Simulation summary

Task: estimate the rev-vdW-DF2 result for a BP–WSSe bilayer in AbA Ca stacking, with BP on the S face of WSSe (Se-W-S from the bottom) (sites labeled bottom to top, uppercase for anions and lowercase for cations, strained to the same lattice parameter) (remark: not checked against measurements).
Answer: electrostatic potential step Δφ across the slab (vacuum above minus below) -553.5 mV and interlayer breathing mode of rigid layers 50.8 cm⁻¹

Task: estimate the optB86b-vdW result for a ZrSe₂-supported ZrSSe layer (Se-Zr-S upward) in AbC CaB registry (sites labeled bottom to top, uppercase for anions and lowercase for cations, strained to the same lattice parameter) (remark: not checked against measurements).
Answer: electrostatic potential step Δφ across the slab (vacuum above minus below) 63.4 mV

Task: estimate the optB86b-vdW result for a HfSSe/ZrS₂ van der Waals bilayer midway between AbC AcB and AbC BaC stacking, upper HfSSe layer with Se facing ZrS₂, S facing vacuum and Hf in between (sites labeled bottom to top, uppercase for anions and lowercase for cations, strained to the same lattice parameter) (remark: not checked against measurements).
Answer: electrostatic potential step Δφ across the slab (vacuum above minus below) 46.1 mV

Task: estimate the HSE06-D3(BJ) on r2SCAN+rVV10 geometries result for a bilayer of GaSe-type Ga2SSe (S-Ga-Ga-Se from the bottom) on H-MoTe2 midway between AbA BccB and AbA CaaC stacking (sites labeled bottom to top, uppercase for anions and lowercase for cations, strained to the same lattice parameter) (remark: not checked against measurements).
Answer: electrostatic potential step Δφ across the slab (vacuum above minus below) 248.3 mV